Simulation summary

Within PET-OMat-S (machine-learned potential), Mo2BGe (P63/mmc) is found to have an elastic constant C44 of 149.9 GPa, a Poisson's ratio (Hill average) of 0.292, a longitudinal speed of sound in a polycrystal of 6.294 km/s, a transverse speed of sound in a polycrystal of 3.412 km/s and an elastic Debye temperature of 473.8 K.
NbRhSi (F-43m) was studied in MVS, where its theoretical band gap equals 0.68 eV.